Crystal & Space group & Method & States at the Fermi level [per eV per atom] \\
\hline
hexagonal Mo₂Ga₂C & P6₃/mmc & r2SCAN meta-GGA & 0.35 \\